Simulation summary

Ga2TeS (P-6m2), ordered, space group P3m1, 0% unlike pairs
functional: LDA
energy relative to the P-3m1 order with 0% unlike pairs: -0.167 meV/atom